Computed values

LiCo2Ge (space group Fm-3m) | GGA-PBEsol | resistivity ρ at 300 K 4.7 uOhm cm
TiMoCAs (space group #186) | r²SCAN | resistivity ρ at 300 K 36.5 uOhm cm
Zn2PtAg (space group P4/mmm) | GGA-PBEsol | resistivity ρ at 300 K 4.9 uOhm cm
WNi2Au (space group #123), fixed WNi2Cu cell | r²SCAN | resistivity ρ at 300 K 7.8 uOhm cm
CdTi4SnC2 (space group #187) | GGA-PBEsol | resistivity ρ at 300 K 16.5 uOhm cm
HfMo3Ga2C2 (space group #156) | GGA-PBEsol | resistivity ρ at 300 K 38.4 uOhm cm
Ca2Mg3Cu (space group R-3m) | r²SCAN | resistivity ρ at 300 K 11.7 uOhm cm
La3ZnAl3Si2 (space group #189) | GGA-PBEsol | resistivity ρ at 300 K 72.3 uOhm cm
Zn2Al3 (space group R-3m) | r²SCAN | resistivity ρ at 300 K 4.8 uOhm cm
TiRh4Zn2Mg (space group #123), fixed TiRh4Zn2Al cell | GGA-PBEsol | resistivity ρ at 300 K 9.1 uOhm cm
ZrMoGe2Si2 (space group C2/m) | GGA-PBEsol | resistivity ρ at 300 K 19.3 uOhm cm
BaPdSi3 (space group #107) | r²SCAN | resistivity ρ at 300 K 26.4 uOhm cm